DFT results

crystal & system & method & remark & ¹¹⁵In C_Q magnitude (mean of 63 In sites) [MHz] & lowest absolute value of C_Q(¹¹⁵In) across 63 sites occupied by indium [MHz] & ¹¹⁵In nuclear quadrupole coupling constant C_Q (absolute value, maximum over 63 indium sites) [MHz] & site-to-site variation in the absolute ¹¹⁵In quadrupole coupling constant C_Q (1σ, 63 indium sites) [MHz] & mean magnitude of the ¹¹⁵In quadrupolar coupling constant C_Q over the 10 sites coordinated by 3 O [MHz] & mean magnitude of the ¹¹⁵In quadrupolar coupling constant C_Q over the 41 sites coordinated by 4 O [MHz] \\
\hline
amorphous In₂O₃ & metal with a share of the trapped electrons at interstitial H (charge -1; with two electrons trapped on metals) & HSE06 on r2SCAN geometries & such values missed their lab check, which had only other elements; a learned potential made the glass; most sites may ionize in a larger cell; some sites aren't minima in HSE06; most sites include a lasting rearrangement of the glass; most sites are probably less stable than at charge +1 & 242 & 64 & 467 & 85 & 328 & 235 \\